First-principles data

formula & symmetry & system & theory & N(E) within ~0.2 eV of E$_F$ [states/eV per atom] \\
\hline
WHfN & Cm & lattice parameters set to TiWN values & rev-vdW-DF2 & 0.277 \\